First-principles data

[r²SCAN] a-InGaZnO4 cooled at a rate of 270 × 10¹² K/s, O atom (bonded to 1 In and 2 Ga; 3.01 Å from the defect) at an O vacancy holding one H (charge -1; as H on metal; the missing O was bonded to 1 In, 1 Ga and 2 Zn; nearest metals Ga at 1.9 Å, Zn at 2.4 Å, Zn at 2.5 Å, In at 2.9 Å and Ga at 3.4 Å) (remark: such values missed their lab check; a learned potential made the glass; it may ionize in a larger cell; metals trap two of the electrons, and in HSE06 such forms are almost never as stable as charge +1): quadrupole coupling C_Q of ¹⁷O = 5.00 MHz, field-gradient asymmetry η = 0.53